Calculated properties

monoclinic ZrO2 (P21/c) alloyed with C at 3.12% of the metal sites (stress-free, one quasi-random Zr31CO64 cell) was studied in DFT-PBEsol (remark: not checked against measurements), where its ⟨ε∞⟩ equals 5.19.